| Formula | Space group | Case | Theory | Remark | Result |
|---|---|---|---|---|---|
| aqueous oxidation of the Si-As bond of SiH2(OH)-AsH2 (a cluster model of arsenic-doped silicon) by HO2⁻ | - | stepwise oxidation mechanism, 3 additional explicit waters, etchant concentration 1 mol/L | ωB97M-V/SMD//B3LYP-D4 | this method missed its lab check; the change with temperature is unreliable | Gibbs free energy barrier at 80 °C (largest rise from the reactants or any preceding minimum) 38.0 kJ/mol; log10 of the Eyring rate constant per bond (s⁻¹) at 80 °C and 1 M etchant 7.2 |
| one chromium atom on an unsupported, defect-free monolayer of 1T-HfSe2 | - | - | HSE06+rVV10 on r2SCAN+rVV10 geometries | the same calculation in r2SCAN+rVV10 missed its lab check | E_ads at the most favorable site, referenced to the isolated atom, positive for binding 2.04 eV |
| cubic Y2O3 | No. 206 | complex of nitrogen substituting for oxygen and an oxygen vacancy, charge +1, atom: Y with 1 N at 2.17 Å and 4 O at 2.18 to 2.31 Å, 2.2 Å from the defect | r2SCAN ΔSCF | such values missed their lab check, which had only other elements | Y 3d BE shift referenced to the same crystallographic site in the pristine host -0.43 eV; ΔE_B(Y 3d) relative to the perfect-crystal Y site average -0.45 eV; Y 3d initial-state CLS vs. the equivalent site in defect-free bulk -0.17 eV; ΔE_B(Y 3d) due to final-state effects (vs. the same site in the pristine host) -0.26 eV |
| gas-phase proton-transfer reaction NbF5 + N2H4 → Nb(NH2NH)F4 + HF | - | - | transition-state theory with Eckart tunneling on PW6B95-D3(BJ)//ωB97X-D3(BJ) | the same calculation in ωB97M-V missed its lab check on rates; the pair may be trapped as a complex | decadic logarithm of the reaction rate constant in cm³ per molecule per second at 100 °C in the high-pressure limit -16.6; decadic logarithm of the reaction rate constant in cm³ per molecule per second at 200 °C in the high-pressure limit -16.2; decadic logarithm of the reaction rate constant in cm³ per molecule per second at 300 °C in the high-pressure limit -15.9; decadic logarithm of the reaction rate constant in cm³ per molecule per second at 400 °C in the high-pressure limit -15.7 |